Simulation summary

According to r²SCAN, wurtzite Al0.67Sc0.33N with Y on 16.7% of the cation sites ((0001) film at 0% biaxial strain, one quasi-random Al24Sc16Y8N48 cell, uniform polarization reversal through the layered hexagonal structure) (remark: the same calculation in r2SCAN+rVV10 missed its lab check; real films switch at far lower fields) has an intrinsic coercive field for forward switching, from the steepest slope of the energy path of 18.7 MV/cm and an Ec,int from the path's maximum slope, backward direction of 19.3 MV/cm. According to r2SCAN on HSE06 geometries, F on O's site next to N on O's site in MgO (space group Fm-3m) (charge +1, spin 1/2, about C2 symmetry) has a sum of F atomic spin populations of 0.00 electrons, a sum of Mg atomic spin populations of 0.06 electrons, a sum of N atomic spin populations of 0.76 electrons and a sum of O atomic spin populations of 0.18 electrons. At the r2SCAN+rVV10 level, a surface As atom (bonded to 2 Ga and In, and to O of the adsorbate; 0.6 Å below the adsorbate-free surface's top heavy atom) beside intact adsorbed O3 on pristine In0.5Ga0.5As (110) facet (adsorbed at a surface density of 0.69 × 10¹⁴ per cm²) (remark: the alloy is an ordered stand-in; at best metastable, as a reacted form is lower) shows a shortest As–Ga bond length of 2.49 angstrom, a longest As–Ga bond length of 2.50 angstrom, an internuclear distance of the arsenic-indium bond of 2.68 angstrom and a r(As_surf–O_ads) of 1.85 angstrom. According to HSE06 ΔSCF, a Si atom (bonded to 3 O at 1.62 to 1.65 Å and 1 Si at 2.41 Å; 1.3 Å from the defect's centre; 3.6 Å into the amorphous SiO2 from the interface) at an O vacancy (charge 0; 4.3 Å into the amorphous SiO2 from the interface) in a stack of SiO2/GaN(1-100) (remark: atoms' shifts narrowly missed their lab check; one small model of the interface; the frozen core made Si's shifts 12% too large in test molecules) has a Si 2p BE shift (reference: mean peak position inside the amorphous SiO2, defect absent) of -0.78 eV. According to rev-vdW-DF2//r2SCAN+rVV10, the reaction MoCl5 → MoCl4* + Cl* (dissociative adsorption) on pristine Pt(111) surface (lateral cell area of 1.07 nm²) (remark: not checked against measurements; its electronic state is in doubt) has an E_ads before reaction (negative = bound) of -2.52 eV and an energy change on going from the separated reactants to the product of -2.58 eV. At the ωB97M-V/SMD//B3LYP-D4 level, the second transition state in the aqueous cleavage of the Si-Si bond of SiF3-SiH2SiH3 (a cluster model of silicon) by OH⁻ (3 further explicit waters, etchant at 1 mol/L, associative path; at this point: 2 H transfers) shows a Wiberg bond index of the Si–Si bond to the leaving group of 0.89, an intrinsic atomic orbital partial charge on the central silicon atom of 1.66 e and a q_IAO(leaving Si) of 0.10 e. At the PBEsol on HSE06 geometries level, an Os_Ti center in rutile titania (charge 0, spin 1, about D2h symmetry, nucleus: Ti with 6 O at 1.91 to 2.00 Å, 3.59 Å from the atom with the most spin, mean of 4 alike) (remark: hardly checked against measurements for such a metal) shows a ⁴⁷Ti Fermi contact term a_iso of -0.21 MHz and a ⁴⁷Ti anisotropic hyperfine coupling b (A∥ = a + 2b) of -0.39 MHz. At the PBEsol level, wurtzite GaN with Zn on 8.33% of the cation sites and Zr on 8.33% of the cation sites ((0001) film at 0% biaxial strain, one quasi-random Ga40Zn4Zr4N48 cell, uniform polarization reversal through the layered hexagonal structure) (remark: the same calculation in r2SCAN+rVV10 missed its lab check; real films switch at far lower fields) shows an intrinsic coercive field for forward switching, from the steepest slope of the energy path of 34.9 MV/cm and an Ec,int from the path's maximum slope, backward direction of 34.7 MV/cm. According to RPBE//rev-vdW-DF2, BHF2 on Rh(100) (remark: the same calculation in rev-vdW-DF2 missed its lab check; some starts fell apart, so it may be short-lived) has an adsorption energy ΔE_ads (exothermic negative) of 0.04 eV and an E_f [HF(g)/BH3(g)/H2(g) reference] of -2.68 eV. At the r2SCAN on HSE06 geometries level, the Zr_Al-V_Al complex in wurtzite aluminum nitride (space group #186) (charge -1, spin 1/2, about C1 symmetry, nucleus: Al with 4 N at 1.88 to 1.90 Å, 4.6 Å from the atom with the most spin) shows a ²⁷Al CQ of 2.24 MHz and a local spin population from Voronoi analysis of 0.004 electrons. At the HSE06 on r2SCAN geometries level, an extra Co atom in borophosphosilicate glass with 3 B and 2 P per 14 Si (q = +1, cell-to-cell mean) (remark: not checked against measurements; the glass is a bond-switching model) shows an activation barrier for moving 10 Å from the ground-state site of 1.77 eV. According to HSE06 on r2SCAN geometries, an O atom (bonded to 1 In and 3 Zn; 3.10 Å from the defect) at an O vacancy holding two H (charge 0; as two H on metals; the missing O was bonded to 2 In and 2 Zn; nearest metals Zn at 2.1 Å, Zn at 2.1 Å, In at 2.2 Å, In at 2.8 Å and Zn at 3.2 Å) in In-Zn-O in the amorphous phase (In:Zn at. ratio 1:5) (remark: such values missed their lab check; a learned potential made the glass) has a ¹⁷O C_Q of 2.17 MHz. At the PBE0-D3(BJ) on r2SCAN+rVV10 geometries level, the reaction Si-H + H2 → Si-H + H2 of one molecule with one Si-H bond in a-SiCN:H with 21 at.% H (modeled as Si46N32C26H28) (for a representative 1.49 Å bond between the Si under attack (bound to 1 H, 1 N, 2 C) and the leaving-group H (bound to 1 Si)) (remark: the same calculation in r2SCAN+rVV10 missed its lab check on reaction energies; the glass is a bond-switching model; this glass's gap and easiest reactions may be those of defects; an exchange, so it measures only a rearrangement of the glass) shows a reaction energy (relative to the gas-phase molecule and pristine glass, by-product in the gas phase, negative if exothermic) of 0.00 eV. According to r2SCAN+rVV10 on r2SCAN geometries, one impact of a neutral 25 eV Ar atom on WS2 in the monolayer limit (incident along the normal, aimed at a point 0.1 Å from the highest W atom, on a line that passes 1.77 Å from S at the top and 1.80 Å from S at the top, slab at 0 K, at the moment of the greatest force on the projectile) (remark: not checked against measurements; one trajectory, not a mean) has a relative potential energy (reference: substrate at rest, projectile far from the surface) of 18.16 eV. At the DD-r2SCAN level, the Al_Zn-V_Zn complex in cubic zinc sulphide (lowest-energy configuration for each charge state) (remark: not checked against measurements) shows a V_rel (q = -1, EF = VBM) of -8.8 Å³, a charge-state -1 relaxation volume, Fermi level pinned to the conduction band edge of -18.6 Å³, a min. slope of formation energy vs. (001) biaxial tensile strain across orientational variants of the defect, q = -1, EF = VBM of 29 meV/%, a maximum dE_f/dε over defect orientations for biaxial tensile strain in the (001) plane, q = -1, EF at the VBM of 38 meV/%, a strain derivative of the defect formation energy for uniaxial stress along [110] (tensile strain positive), charge state -1, EF at the VBM, minimum over defect orientations of 12 meV/% and a max. dE_f/dε over orientations (uniaxial stress ∥ [110], tensile ε > 0, q = -1, EF = E_VBM) of 19 meV/%. According to HSE06 ΔSCF on r2SCAN+rVV10 geometries, a C atom (bonded to 3 H and N; C-N 1.49 Å; one of 6 alike) of intact adsorbed Ti(NMe2)4 on bare (0001)-oriented β-Si3N4 surface (adsorbed at a surface density of 0.67 × 10¹⁴ per cm²) (remark: its lab check passed, but had no case like this; the surface is metastable, as it has a lower form; at best metastable, as a reacted form is lower) has a C 1s binding energy (referenced to the vacuum level of the adsorbate-free surface, calibrated to one measured line) of 291.40 eV.